{"compound": "gas-phase reaction CH2CHCHO → CH2CHCO + H", "method": "a collision-limit estimate on r2SCAN-D4//PBE0-D3(BJ) with Lindemann falloff", "remark": "not checked against measurements", "decadic logarithm of the maximum rate coefficient in s⁻¹ at 300 °C in 100 Pa of N2": -14.1}
{"compound": "the gas-phase reaction CHCCHCCHCHO → CHCCHCCH + HCO", "method": "a collision-limit estimate on ωB97M(2)//PBE0-D3(BJ) with Lindemann falloff", "remark": "not checked against measurements", "decadic logarithm of the maximum rate coefficient in s⁻¹ at 300 °C in 100 Pa of N2": -7.8}
{"compound": "the gas-phase reaction NiCl2 → NiCl + Cl", "method": "a collision-limit estimate on ωB97M-V//PBE0-D3(BJ) with Lindemann falloff", "remark": "not checked against measurements", "decadic logarithm of the maximum rate coefficient in s⁻¹ at 300 °C in 100 Pa of N2": -21.5}
{"compound": "gas-phase reaction Al(CH3CH(CH2)CH3)2(EtCp) → Al(CH3CH(CH2)CH3)(EtCp) + CH3CH(CH2)CH3", "method": "a collision-limit estimate on PBE0-D3(BJ) with Lindemann falloff", "remark": "not checked against measurements", "decadic logarithm of the maximum rate coefficient in s⁻¹ at 300 °C in 100 Pa of N2": -6.1}
{"compound": "gas-phase reaction Al(CH2CHCH2)I2 → Al(CH2CHCH2)I + I", "method": "a collision-limit estimate on ωB97M(2)//PBE0-D3(BJ) with Lindemann falloff", "remark": "not checked against measurements", "decadic logarithm of the maximum rate coefficient in s⁻¹ at 300 °C in 100 Pa of N2": -13.9}
{"compound": "the gas-phase reaction Ru(acac)2(CO)2 → Ru(acac)(CO)2 + acac", "system": "acac: acetylacetonate", "method": "a collision-limit estimate on ωB97M(2)//PBE0-D3(BJ) with Lindemann falloff", "remark": "not checked against measurements", "decadic logarithm of the maximum rate coefficient in s⁻¹ at 300 °C in 100 Pa of N2": -8.8}
{"compound": "gas-phase reaction SiBr3I → SiBr2I + Br", "method": "a collision-limit estimate on CCSD(T)//PBE0-D3(BJ) with Lindemann falloff", "remark": "not checked against measurements", "decadic logarithm of the maximum rate coefficient in s⁻¹ at 300 °C in 100 Pa of N2": -16.3}
{"compound": "gas-phase reaction Ir(C2H4)2Cp → Ir(C2H4)2 + Cp", "method": "a collision-limit estimate on ωB97M(2)//PBE0-D3(BJ) with Lindemann falloff", "remark": "not checked against measurements; far from the other functionals", "decadic logarithm of the maximum rate coefficient in s⁻¹ at 300 °C in 100 Pa of N2": -16.4}
{"compound": "the gas-phase reaction CH3CH2CH2CH2CH3 → CH3CH2CH2CH2 + CH3", "method": "a collision-limit estimate on ωB97M-V//PBE0-D3(BJ) with Lindemann falloff", "remark": "not checked against measurements", "decadic logarithm of the maximum rate coefficient in s⁻¹ at 300 °C in 100 Pa of N2": -14.4}
{"compound": "gas-phase reaction Sc(Me-amd)3 → Sc(CH3NC(CH3)NCH2)(Me-amd)2 + H", "system": "Me-amd: N,N'-dimethylacetamidinate", "method": "a collision-limit estimate on r2SCAN-D4//PBE0-D3(BJ) with Lindemann falloff", "remark": "not checked against measurements", "decadic logarithm of the maximum rate coefficient in s⁻¹ at 300 °C in 100 Pa of N2": -14.3}
{"compound": "gas-phase reaction Rh(acac)(cod) → Rh(cod) + acac", "system": "acac: acetylacetonate, cod: 1,5-cyclooctadiene", "method": "a collision-limit estimate on r2SCAN-D4//PBE0-D3(BJ) with Lindemann falloff", "remark": "not checked against measurements", "decadic logarithm of the maximum rate coefficient in s⁻¹ at 300 °C in 100 Pa of N2": -17.4}
{"compound": "the gas-phase reaction Al(CH3CH(CH2)CH3)2F → Al(CH3CH(CH2)CH3)2 + F", "method": "a collision-limit estimate on r2SCAN-D4//PBE0-D3(BJ) with Lindemann falloff", "remark": "not checked against measurements", "decadic logarithm of the maximum rate coefficient in s⁻¹ at 300 °C in 100 Pa of N2": -42.2}